| Formula | Symmetry | Method | Remark | Energy of mixing from CdAlAsSe and CdGaAsSe in the R3m structure [meV/atom] |
|---|---|---|---|---|
| monoclinic Cd3Al2GaAs3Se3 | Cm | PBEsol+D3 | doubtful: it includes the strain energy of another functional's geometry | 1.018 |